{"compound": "hcp Re", "system": "no spin", "method": "r²SCAN", "calculated band gap [eV]": 0.00, "expt.": "Re (P63/mmc): band gap = 0 eV (a metal, no gap)"}